DFT results

* quartz (SiO2) (space group P3221), interstitial oxygen paired with zirconium on the silicon site, charge 0, atom: O with 1 O at 1.52 Å, 1 Si at 1.68 Å and 1 Zr at 2.17 Å, bonded to the defect's own O: r2SCAN ΔSCF (remark: such values missed their lab check) O 1s BE shift vs. pristine crystal 1.41 eV, initial-state contribution to the O 1s core-level shift relative to the perfect crystal 2.26 eV, final-state term of the O 1s CLS (referenced to the defect-free bulk) -0.85 eV
* InGaZnO4 in the amorphous state, Zn atom (bonded to 4 O at 1.85 to 2.17 Å), defect-free, quenched sample 7: DFT-r2SCAN (remark: such values missed their lab check; a learned potential made the glass; the sign means little, as η is near 1) ⁶⁷Zn quadrupolar coupling constant C_Q -35.6 MHz, asymmetry parameter η of the electric field gradient tensor 0.92
* baddeleyite-type HfO2, oxygen vacancy paired with fluorine on the oxygen site, on the O site with 3 Hf neighbours at a mean 2.08 Å and the O site with 3 Hf neighbours at a mean 2.08 Å, net spin 1 μB at charge +2 and 0 μB at charge +1, in a metastable form at charge +1: DFT-r2SCAN (remark: the pair isn't bound at some charges; the host also self-traps holes; such values missed their lab check) photoluminescence linewidth at 0 K for recombination of a valence-band hole with the defect in charge state +1 0.48 eV
* Ru(C6H6)(chd) adsorbed on Ru(0001) precovered with 7.5 NH per nm², 1.59 nm² cell, chd: 1,3-cyclohexadiene: rev-vdW-DF2 net atoms-in-molecules (AIM) charge of the adsorbate -0.02 e, ΔWF on adsorption -0.04 eV, highest-frequency harmonic mode of the adsorbate 3104 cm^-1